DFT results

According to r2SCAN+rVV10 and r2SCAN, Ba2BiAlS5 [Cmc2_1] has a band center of the strongest IR absorption of 309 1/cm, an intensity of the strongest IR band of 548 km/mol, a total intensity of the IR-active modes of 4217 km/mol and a highest polar LO phonon frequency of 488 1/cm.